Relaxed structures from a DFT study of interstitial H at the ⟨100⟩ edge dislocation in Mo (Im-3m)

They can include metastable forms and reference structures, such as a clean host or a free molecule. Learned potentials proposed many of the starting structures, and made any amorphous part.

The defect in the dipole's cell (HMo588), relaxed in PBEsol with the first 380 atoms held:
589
Lattice="33.1361 0 0 0.0801 30.9729 2.2131 0 0 8.8525" pbc="T T T"
Mo 2.434 0.115 2.214
Mo 5.752 0.269 2.214
Mo 12.323 0.321 2.215
Mo 9.05 0.395 2.215
Mo 30.522 2.029 2.214
Mo 0.67 2.172 2.214
Mo 3.99 2.324 2.214
Mo 14.122 2.3 2.215
Mo 7.349 2.524 2.214
Mo 10.694 2.629 2.215
Mo 25.617 4.036 2.215
Mo 19.206 4.133 2.215
Mo 28.83 4.128 2.214
Mo 15.973 4.303 2.215
Mo 32.056 4.253 2.214
Mo 2.166 4.386 2.214
Mo 5.458 4.538 2.214
Mo 12.685 4.525 2.216
Mo 8.857 4.796 2.215
Mo 24.039 6.228 2.215
Mo 20.884 6.273 2.215
Mo 27.196 6.273 2.215
Mo 17.724 6.394 2.215
Mo 30.359 6.372 2.214
Mo 0.39 6.494 2.215
Mo 3.573 6.622 2.215
Mo 11.289 6.626 2.218
Mo 14.548 6.554 2.215
Mo 6.757 6.777 2.215
Mo 19.416 8.543 2.215
Mo 22.511 8.459 2.215
Mo 25.614 8.457 2.215
Mo 28.721 8.528 2.214
Mo 31.82 8.642 2.214
Mo 16.344 8.687 2.215
Mo 1.76 8.773 2.214
Mo 13.34 8.846 2.216
Mo 4.787 8.926 2.214
Mo 7.712 9.121 2.216
Mo 10.466 9.086 2.216
Mo 21.018 10.728 2.215
Mo 24.078 10.677 2.214
Mo 27.144 10.715 2.214
Mo 30.202 10.817 2.214
Mo 17.98 10.856 2.215
Mo 0.104 10.951 2.214
Mo 14.979 11.032 2.215
Mo 3.113 11.105 2.214
Mo 12.019 11.245 2.215
Mo 6.087 11.284 2.215
Mo 9.059 11.44 2.216
Mo 22.566 12.93 2.214
Mo 25.606 12.921 2.214
Mo 19.54 13.039 2.215
Mo 28.644 13.005 2.214
Mo 31.664 13.139 2.214
Mo 16.539 13.212 2.215
Mo 1.531 13.295 2.214
Mo 13.554 13.409 2.215
Mo 4.524 13.46 2.214
Mo 7.526 13.598 2.215
Mo 10.556 13.59 2.215
Mo 30.127 15.33 2.214
Mo 33.128 15.487 2.214
Mo 2.993 15.645 2.214
Mo 15.066 15.583 2.214
Mo 6.005 15.781 2.215
Mo 9.036 15.83 2.215
Mo 12.066 15.757 2.214
Mo 31.589 17.68 2.214
Mo 1.456 17.835 2.215
Mo 4.477 17.969 2.215
Mo 10.555 18.044 2.214
Mo 7.514 18.054 2.215
Mo 33.016 20.023 2.215
Mo 2.918 20.157 2.215
Mo 5.977 20.26 2.215
Mo 9.043 20.297 2.214
Mo 1.3 22.333 2.214
Mo 4.4 22.446 2.214
Mo 7.506 22.517 2.214
Mo 10.61 22.515 2.213
Mo 2.761 24.602 2.214
Mo 5.925 24.702 2.214
Mo 9.081 24.747 2.214
Mo 1.064 26.721 2.214
Mo 4.29 26.847 2.214
Mo 7.504 26.938 2.214
Mo 10.705 26.945 2.214
Mo 32.45 28.802 2.214
Mo 2.599 28.945 2.214
Mo 5.874 29.08 2.214
Mo 12.366 29.101 2.214
Mo 9.124 29.161 2.214
Mo 0.778 0.038 4.427
Mo 4.091 0.192 4.427
Mo 7.407 0.346 4.428
Mo 10.68 0.395 4.428
Mo 28.881 1.958 4.428
Mo 32.161 2.1 4.427
Mo 2.322 2.247 4.427
Mo 15.801 2.174 4.428
Mo 5.661 2.414 4.427
Mo 12.339 2.514 4.428
Mo 9 2.595 4.428
Mo 24.013 4.018 4.428
Mo 20.811 4.069 4.428
Mo 27.222 4.077 4.428
Mo 17.583 4.215 4.428
Mo 30.44 4.188 4.428
Mo 0.538 4.319 4.428
Mo 14.342 4.405 4.428
Mo 3.791 4.456 4.427
Mo 7.144 4.661 4.428
Mo 10.455 4.899 4.429
Mo 22.459 6.238 4.428
Mo 25.615 6.241 4.428
Mo 19.301 6.326 4.428
Mo 28.774 6.317 4.427
Mo 31.938 6.432 4.428
Mo 16.128 6.475 4.428
Mo 1.97 6.557 4.427
Mo 12.932 6.615 4.43
Mo 5.148 6.69 4.428
Mo 8.415 6.878 4.427
Mo 24.06 8.447 4.428
Mo 20.96 8.493 4.428
Mo 27.167 8.486 4.428
Mo 17.872 8.609 4.428
Mo 30.271 8.582 4.427
Mo 0.225 8.705 4.427
Mo 3.281 8.844 4.428
Mo 14.824 8.769 4.429
Mo 11.86 8.926 4.429
Mo 6.259 9.002 4.428
Mo 9.098 9.301 4.43
Mo 22.546 10.692 4.428
Mo 25.611 10.685 4.427
Mo 19.496 10.786 4.428
Mo 28.675 10.76 4.427
Mo 16.474 10.94 4.428
Mo 31.725 10.88 4.427
Mo 1.613 11.026 4.427
Mo 13.495 11.123 4.428
Mo 4.602 11.191 4.428
Mo 7.555 11.398 4.428
Mo 10.557 11.389 4.429
Mo 24.086 12.912 4.427
Mo 21.05 12.973 4.428
Mo 27.127 12.953 4.427
Mo 18.036 13.118 4.428
Mo 30.156 13.068 4.427
Mo 0.031 13.216 4.427
Mo 15.046 13.31 4.428
Mo 3.028 13.378 4.427
Mo 6.022 13.54 4.428
Mo 12.062 13.508 4.428
Mo 9.043 13.622 4.428
Mo 28.623 15.259 4.427
Mo 31.628 15.407 4.428
Mo 1.492 15.567 4.427
Mo 4.498 15.715 4.428
Mo 13.567 15.676 4.427
Mo 7.518 15.821 4.428
Mo 10.553 15.811 4.428
Mo 33.089 17.759 4.428
Mo 2.965 17.906 4.428
Mo 5.994 18.022 4.428
Mo 12.071 18.002 4.427
Mo 9.035 18.062 4.428
Mo 1.396 20.094 4.428
Mo 4.446 20.214 4.428
Mo 7.51 20.289 4.427
Mo 10.575 20.283 4.427
Mo 32.895 22.269 4.428
Mo 2.85 22.392 4.428
Mo 5.954 22.488 4.427
Mo 9.06 22.527 4.427
Mo 1.182 24.542 4.427
Mo 4.346 24.657 4.427
Mo 7.506 24.734 4.427
Mo 10.661 24.736 4.427
Mo 2.68 26.786 4.427
Mo 5.898 26.898 4.427
Mo 9.107 26.956 4.427
Mo 0.96 28.874 4.427
Mo 4.24 29.016 4.427
Mo 7.503 29.132 4.427
Mo 10.745 29.151 4.428
Mo 32.342 30.936 4.427
Mo 2.434 0.115 6.641
Mo 5.753 0.269 6.64
Mo 12.323 0.321 6.641
Mo 9.05 0.395 6.641
Mo 30.522 2.029 6.641
Mo 0.67 2.172 6.641
Mo 3.99 2.324 6.64
Mo 14.122 2.3 6.641
Mo 7.349 2.524 6.641
Mo 10.694 2.629 6.641
Mo 25.617 4.036 6.641
Mo 19.206 4.133 6.641
Mo 28.83 4.128 6.641
Mo 15.973 4.303 6.641
Mo 32.056 4.253 6.641
Mo 2.166 4.386 6.641
Mo 5.458 4.538 6.64
Mo 12.685 4.525 6.642
Mo 8.857 4.797 6.641
Mo 24.039 6.228 6.641
Mo 20.884 6.273 6.641
Mo 27.196 6.273 6.641
Mo 17.724 6.394 6.641
Mo 30.359 6.372 6.64
Mo 0.39 6.494 6.641
Mo 3.573 6.622 6.641
Mo 11.289 6.626 6.643
Mo 14.548 6.554 6.642
Mo 6.757 6.777 6.641
Mo 19.416 8.543 6.641
Mo 22.511 8.459 6.641
Mo 25.614 8.457 6.641
Mo 28.721 8.528 6.641
Mo 31.82 8.642 6.64
Mo 16.344 8.687 6.642
Mo 1.76 8.773 6.64
Mo 13.34 8.846 6.643
Mo 4.787 8.926 6.641
Mo 7.712 9.121 6.642
Mo 10.466 9.086 6.643
Mo 21.018 10.728 6.641
Mo 24.078 10.677 6.641
Mo 27.144 10.715 6.64
Mo 30.202 10.817 6.64
Mo 17.98 10.856 6.641
Mo 0.104 10.951 6.64
Mo 14.979 11.032 6.641
Mo 3.113 11.105 6.64
Mo 12.019 11.245 6.641
Mo 6.087 11.284 6.641
Mo 9.059 11.44 6.642
Mo 22.566 12.93 6.641
Mo 25.606 12.921 6.64
Mo 19.54 13.039 6.641
Mo 28.644 13.005 6.64
Mo 31.664 13.139 6.64
Mo 16.539 13.212 6.641
Mo 1.531 13.295 6.64
Mo 13.554 13.409 6.641
Mo 4.524 13.46 6.64
Mo 7.526 13.598 6.641
Mo 10.556 13.59 6.641
Mo 30.127 15.33 6.64
Mo 33.128 15.487 6.64
Mo 2.993 15.645 6.641
Mo 15.066 15.583 6.64
Mo 6.005 15.781 6.641
Mo 9.036 15.83 6.641
Mo 12.066 15.757 6.641
Mo 31.589 17.68 6.641
Mo 1.456 17.835 6.641
Mo 4.477 17.969 6.641
Mo 10.555 18.044 6.64
Mo 7.514 18.054 6.641
Mo 33.016 20.023 6.641
Mo 2.918 20.157 6.641
Mo 5.977 20.26 6.641
Mo 9.043 20.297 6.64
Mo 1.3 22.333 6.641
Mo 4.4 22.446 6.641
Mo 7.506 22.517 6.64
Mo 10.61 22.515 6.64
Mo 2.761 24.602 6.641
Mo 5.925 24.702 6.64
Mo 9.081 24.747 6.64
Mo 1.064 26.721 6.64
Mo 4.29 26.847 6.64
Mo 7.504 26.938 6.64
Mo 10.705 26.945 6.64
Mo 32.45 28.802 6.641
Mo 2.599 28.945 6.64
Mo 5.874 29.08 6.64
Mo 12.366 29.101 6.641
Mo 9.124 29.161 6.64
Mo 0.778 0.038 8.854
Mo 4.091 0.192 8.854
Mo 7.407 0.346 8.854
Mo 10.68 0.395 8.855
Mo 28.881 1.958 8.855
Mo 32.161 2.1 8.854
Mo 2.322 2.247 8.854
Mo 15.801 2.174 8.855
Mo 5.661 2.414 8.854
Mo 12.339 2.514 8.855
Mo 9 2.595 8.855
Mo 24.013 4.018 8.855
Mo 20.811 4.069 8.854
Mo 27.222 4.077 8.854
Mo 17.583 4.215 8.854
Mo 30.44 4.188 8.854
Mo 0.538 4.319 8.854
Mo 14.341 4.405 8.855
Mo 3.791 4.456 8.854
Mo 7.144 4.661 8.855
Mo 10.456 4.897 8.856
Mo 22.459 6.238 8.855
Mo 25.615 6.241 8.855
Mo 19.301 6.326 8.855
Mo 28.774 6.317 8.854
Mo 31.938 6.432 8.855
Mo 16.128 6.475 8.855
Mo 1.97 6.557 8.854
Mo 12.932 6.615 8.857
Mo 5.148 6.69 8.855
Mo 8.415 6.878 8.854
Mo 24.06 8.447 8.855
Mo 20.96 8.493 8.855
Mo 27.167 8.486 8.854
Mo 17.872 8.609 8.855
Mo 30.271 8.582 8.854
Mo 0.225 8.705 8.854
Mo 3.281 8.844 8.854
Mo 14.824 8.769 8.856
Mo 11.86 8.926 8.856
Mo 6.259 9.002 8.855
Mo 9.098 9.301 8.856
Mo 22.546 10.692 8.854
Mo 25.611 10.685 8.854
Mo 19.496 10.786 8.855
Mo 28.675 10.76 8.854
Mo 16.474 10.94 8.855
Mo 31.725 10.88 8.854
Mo 1.613 11.026 8.854
Mo 13.495 11.123 8.855
Mo 4.602 11.192 8.854
Mo 7.555 11.398 8.854
Mo 10.557 11.389 8.855
Mo 24.086 12.912 8.854
Mo 21.05 12.973 8.854
Mo 27.127 12.953 8.854
Mo 18.036 13.118 8.855
Mo 30.156 13.068 8.854
Mo 0.031 13.216 8.854
Mo 15.046 13.31 8.855
Mo 3.028 13.378 8.854
Mo 6.022 13.54 8.855
Mo 12.062 13.508 8.855
Mo 9.043 13.622 8.855
Mo 28.623 15.259 8.854
Mo 31.628 15.407 8.854
Mo 1.492 15.567 8.854
Mo 4.498 15.715 8.855
Mo 13.567 15.676 8.854
Mo 7.518 15.821 8.855
Mo 10.553 15.811 8.854
Mo 33.089 17.759 8.855
Mo 2.965 17.906 8.854
Mo 5.994 18.022 8.855
Mo 12.071 18.002 8.854
Mo 9.035 18.062 8.854
Mo 1.396 20.094 8.855
Mo 4.446 20.214 8.854
Mo 7.51 20.289 8.854
Mo 10.575 20.283 8.854
Mo 32.895 22.269 8.854
Mo 2.85 22.392 8.854
Mo 5.954 22.488 8.854
Mo 9.06 22.527 8.854
Mo 1.182 24.542 8.854
Mo 4.346 24.657 8.854
Mo 7.506 24.734 8.854
Mo 10.661 24.736 8.853
Mo 2.68 26.786 8.854
Mo 5.898 26.898 8.854
Mo 9.107 26.956 8.854
Mo 0.96 28.874 8.854
Mo 4.24 29.016 8.854
Mo 7.503 29.132 8.854
Mo 10.745 29.151 8.854
Mo 32.342 30.936 8.854
Mo 15.677 0.063 2.215
Mo 23.997 1.817 2.215
Mo 20.754 1.875 2.214
Mo 27.247 1.895 2.215
Mo 17.47 2.064 2.215
Mo 22.416 4.03 2.215
Mo 24.085 15.144 2.214
Mo 21.055 15.216 2.214
Mo 27.115 15.194 2.214
Mo 18.054 15.389 2.215
Mo 22.565 17.381 2.214
Mo 25.595 17.377 2.214
Mo 28.596 17.515 2.215
Mo 19.565 17.561 2.214
Mo 16.58 17.761 2.214
Mo 13.58 17.935 2.214
Mo 24.063 19.533 2.213
Mo 21.098 19.718 2.216
Mo 27.033 19.692 2.213
Mo 18.139 19.939 2.215
Mo 30.007 19.87 2.215
Mo 15.139 20.118 2.214
Mo 12.102 20.246 2.214
Mo 22.65 21.869 2.212
Mo 25.407 21.856 2.212
Mo 28.333 22.049 2.214
Mo 19.776 22.121 2.215
Mo 31.359 22.201 2.215
Mo 16.774 22.287 2.214
Mo 13.704 22.432 2.214
Mo 26.361 24.199 2.211
Mo 21.833 24.324 2.227
Mo 18.573 24.418 2.217
Mo 29.546 24.352 2.213
Mo 32.73 24.48 2.214
Mo 15.399 24.58 2.214
Mo 12.237 24.702 2.214
Mo 24.255 26.187 2.216
Mo 20.441 26.446 2.216
Mo 27.661 26.437 2.214
Mo 30.954 26.588 2.214
Mo 17.153 26.67 2.215
Mo 13.917 26.841 2.214
Mo 22.429 28.351 2.214
Mo 25.772 28.453 2.215
Mo 19.005 28.673 2.213
Mo 29.13 28.65 2.214
Mo 15.653 28.91 2.215
Mo 24.072 30.585 2.216
Mo 20.797 30.657 2.216
Mo 27.369 30.706 2.215
Mo 17.445 30.91 2.215
Mo 30.687 30.859 2.214
Mo 13.983 0.195 4.428
Mo 22.376 1.826 4.427
Mo 25.618 1.844 4.427
Mo 19.115 1.962 4.427
Mo 22.568 15.162 4.427
Mo 25.603 15.154 4.427
Mo 19.553 15.296 4.428
Mo 16.56 15.486 4.427
Mo 24.078 17.352 4.427
Mo 27.099 17.435 4.427
Mo 21.058 17.462 4.426
Mo 30.093 17.597 4.428
Mo 18.073 17.661 4.427
Mo 15.084 17.856 4.427
Mo 22.564 19.582 4.426
Mo 25.565 19.58 4.427
Mo 19.623 19.845 4.427
Mo 28.518 19.784 4.427
Mo 31.507 19.949 4.428
Mo 16.645 20.033 4.427
Mo 13.623 20.189 4.427
Mo 24.021 21.68 4.425
Mo 21.258 22.038 4.426
Mo 26.861 21.975 4.426
Mo 29.839 22.131 4.427
Mo 18.296 22.205 4.427
Mo 15.248 22.365 4.427
Mo 12.161 22.482 4.427
Mo 24.708 24.103 4.427
Mo 27.973 24.285 4.427
Mo 20.195 24.352 4.423
Mo 31.15 24.417 4.428
Mo 16.995 24.5 4.428
Mo 13.82 24.649 4.427
Mo 22.661 26.076 4.43
Mo 25.98 26.314 4.426
Mo 29.329 26.518 4.427
Mo 18.785 26.569 4.427
Mo 32.582 26.655 4.427
Mo 15.54 26.759 4.428
Mo 12.31 26.906 4.427
Mo 24.117 28.383 4.427
Mo 20.781 28.461 4.428
Mo 27.46 28.562 4.428
Mo 30.799 28.727 4.428
Mo 17.323 28.8 4.427
Mo 14.006 29.013 4.428
Mo 22.44 30.582 4.428
Mo 25.714 30.631 4.427
Mo 19.137 30.779 4.428
Mo 29.03 30.782 4.428
Mo 15.678 0.063 6.641
Mo 23.997 1.816 6.641
Mo 20.755 1.874 6.641
Mo 27.247 1.896 6.641
Mo 17.471 2.063 6.641
Mo 22.416 4.03 6.641
Mo 24.085 15.143 6.64
Mo 21.055 15.216 6.64
Mo 27.116 15.194 6.64
Mo 18.054 15.389 6.641
Mo 22.565 17.381 6.639
Mo 25.595 17.376 6.64
Mo 28.596 17.515 6.641
Mo 19.565 17.561 6.64
Mo 16.58 17.761 6.64
Mo 13.58 17.935 6.64
Mo 24.064 19.532 6.639
Mo 21.097 19.717 6.638
Mo 27.034 19.692 6.64
Mo 18.138 19.939 6.64
Mo 30.007 19.87 6.641
Mo 15.139 20.118 6.64
Mo 12.102 20.246 6.64
Mo 22.651 21.864 6.639
Mo 25.408 21.856 6.638
Mo 28.333 22.049 6.641
Mo 19.776 22.121 6.637
Mo 31.359 22.201 6.641
Mo 16.775 22.287 6.64
Mo 13.705 22.432 6.64
Mo 26.361 24.199 6.641
Mo 21.847 24.321 6.642
Mo 18.575 24.418 6.638
Mo 29.546 24.353 6.641
Mo 32.73 24.48 6.64
Mo 15.399 24.58 6.64
Mo 12.237 24.702 6.641
Mo 24.263 26.19 6.634
Mo 20.442 26.442 6.636
Mo 27.661 26.437 6.641
Mo 30.954 26.588 6.641
Mo 17.154 26.67 6.641
Mo 13.917 26.841 6.64
Mo 22.43 28.35 6.643
Mo 25.773 28.455 6.639
Mo 19.006 28.672 6.642
Mo 29.131 28.65 6.641
Mo 15.653 28.91 6.641
Mo 24.072 30.585 6.638
Mo 20.797 30.657 6.638
Mo 27.369 30.706 6.641
Mo 17.445 30.91 6.641
Mo 30.687 30.859 6.641
H 22.267 24.213 8.737
Mo 13.983 0.196 8.854
Mo 22.375 1.826 8.854
Mo 25.618 1.844 8.854
Mo 19.115 1.962 8.854
Mo 22.568 15.163 8.853
Mo 25.603 15.153 8.853
Mo 19.553 15.296 8.854
Mo 16.56 15.486 8.854
Mo 24.078 17.351 8.853
Mo 27.099 17.435 8.853
Mo 21.058 17.464 8.853
Mo 30.093 17.597 8.854
Mo 18.072 17.66 8.853
Mo 15.083 17.855 8.853
Mo 22.567 19.577 8.852
Mo 25.564 19.579 8.853
Mo 19.623 19.844 8.853
Mo 28.519 19.783 8.853
Mo 31.508 19.949 8.854
Mo 16.645 20.032 8.853
Mo 13.623 20.189 8.853
Mo 24.022 21.68 8.851
Mo 21.241 22.003 8.853
Mo 26.861 21.972 8.852
Mo 29.838 22.131 8.853
Mo 18.289 22.202 8.853
Mo 15.247 22.366 8.853
Mo 12.161 22.482 8.853
Mo 24.698 24.106 8.853
Mo 20.187 24.346 8.854
Mo 27.969 24.286 8.853
Mo 31.149 24.417 8.854
Mo 17 24.498 8.853
Mo 13.822 24.649 8.853
Mo 22.624 26.119 8.86
Mo 25.97 26.319 8.853
Mo 29.328 26.518 8.854
Mo 18.79 26.566 8.854
Mo 32.582 26.655 8.853
Mo 15.542 26.759 8.854
Mo 12.311 26.905 8.854
Mo 24.13 28.398 8.853
Mo 20.773 28.473 8.852
Mo 27.461 28.562 8.854
Mo 30.798 28.727 8.854
Mo 17.323 28.799 8.853
Mo 14.007 29.013 8.854
Mo 22.441 30.583 8.854
Mo 25.717 30.632 8.854
Mo 19.137 30.78 8.854
Mo 29.03 30.782 8.854
